DFT results

The band of the Si-H stretch of SiH bonded to two Ge and Si (one mode per cell) at the reacting site after the step SiH2Cl2(g) → SiHCl2* + H* (at the two atoms of one dimer (bare Si and bare Si)) on clean Si0.5Ge0.5(001)-2×1 (2.5 nm² cell) was studied in rev-vdW-DF2 (remark: not checked against measurements; the product may have lower forms), where its IR intensity per cell with the field normal to the surface equals 10 km/mol.
The band of the symmetric C-H stretch of CH3 bonded to N (2 modes per cell) at the reacting site before the step O-H* + O-SiMe2(NMe2)* → (O)2SiMe2* + HNMe2 (earlier: SiMe2(NMe2)2 binds at O-H and loses NMe2 as HNMe2) on amorphous SiO2 with 4.1 OH per nm² (1.5 nm² cell) was studied in r2SCAN+rVV10 (remark: not checked against measurements; one small patch, and a learned potential made the glass), where its IR intensity per cell with the field normal to the surface equals 100 km/mol.
Within PBEsol, the band of the Ge-H stretch of GeH bonded to Ge and two Si (one mode per cell) at the reacting site after the step PH3(g) → PH2* + H* (at the two atoms of one dimer (bare Ge and bare Ge)) on clean Si(001)-2×1 (2.4 nm² cell) (remark: not checked against measurements; the product may have lower forms) is found to have an IR intensity per cell with the field normal to the surface of 15 km/mol.
The band of the Si-N stretch of NH2 bonded to Si (mixed with the motion of the slab's own bonds; one mode per cell) at the reacting site after the step N-MoF5* + NH3 → N-MoF4(NH2)* + HF (earlier: MoF6 binds at N-H and loses F as HF; one surface proton had also moved) on β-Si3N4(0001) with 6.0 NH2 and 6.0 NH per nm² (1.5 nm² cell) was studied in PBEsol (remark: not checked against measurements; the product may have lower forms; less sure, as it couples to atoms that were held), where its IR intensity per cell with the field normal to the surface equals 16 km/mol.
The band of the O-H stretch of OH bonded to Hf (one mode per cell) at the reacting site before the step O-H* + HfCl4 → O-HfCl3* + HCl on hydroxylated m-HfO₂(-111) with 2.3 terminal and 2.3 bridging OH groups per nm² (1.3 nm² cell) was studied in rev-vdW-DF2 (remark: not checked against measurements), where its IR intensity per cell with the field normal to the surface equals 12 km/mol.
The band of the Ge-H stretch of GeH bonded to three Ge (2 modes per cell) at the reacting site before the step GeH3* → GeH* + H2(g) (at two bonded surface atoms (Ge-GeH3 and Ge-H)) on (110)-oriented germanium with hydrogen surface termination outside the reaction site (1.4 nm² cell) was studied in r2SCAN+rVV10 (remark: not checked against measurements; this method's intensities are noisy on Si and Ge, and weak ones by twofold or more), where its IR intensity per cell with the field normal to the surface equals 27 km/mol.
The band of the O-H stretch of weakly hydrogen-bonded OH bonded to three In (the higher in wavenumber of 2 such; one mode per cell) at the reacting site after the step O-H* + HfCl4 → O-HfCl3* + HCl on (111)-oriented bixbyite In₂O₃ with a hydroxylated surface (bridging OH: 3.4 nm⁻²) (1.8 nm² cell) was studied in rev-vdW-DF2 (remark: not checked against measurements; noisy force constants; the product may have lower forms), where its IR intensity per cell with the field normal to the surface equals 89 km/mol.